First-principles data

MACE-MPA-0 (machine-learned potential) gives tetragonal zirconium dioxide (-2.4% uniaxial strain along [001]) an energy relative to the unstrained cell of 6.061 meV/atom and a uniaxial stress, positive in tension of -7.148 GPa.
RPBE predicts that tetragonal CSi₆Sn (space group P4̄2m) (+0.75% uniaxial strain along [001]) has an energy relative to the unstrained cell of 0.321 meV/atom and a uniaxial stress, positive in tension of 0.764 GPa.